Computed values

crystal & case & theory & remark & Si 2p3/2 core ionization energy (relative to the vacuum level of the surface with no adsorbate, calibrated using one experimental peak) [eV] & Si 2p3/2 binding energy shift relative to the substrate peak [eV] \\
\hline
hydrogen-terminated silicon (110) with one hydrogen atom on each outermost silicon atom & surface Si atom (bonded to H and 2 Si, and to O of the adsorbate; 1.4 Å above the adsorbate-free surface's top heavy atom) beside reacted RuO4 (split into HO3Ru (with H from the slab, on Si) and O (on Si)), surface concentration Γ = 0.80 nm⁻² & HSE06 ΔSCF on r2SCAN+rVV10 geometries & its lab check passed, but had no case like this; other products may be lower & 104.06 & 0.10 \\